Calculations on ScLuSe4 [P4mm] (1/1 superlattice) with PET-OMat-S (machine-learned potential) yield an ω_max(Γ) of the simulation cell of 218.2 1/cm. With PET-OMAD-S (machine-learned potential), we obtain for InGaAl2Sb2As2 [P2] (1 + 1 superlattice) an ω_max(Γ) of the simulation cell of 287.1 1/cm.